| Compound | Functional | Calculated energy by which the lowest direct gap exceeds the band gap with the DD-RSH-CAM functional [eV] |
|---|---|---|
| Dion–Jacobson RbSr2Nb3O10 | DD-RSH-CAM with spin-orbit coupling | 0.46 |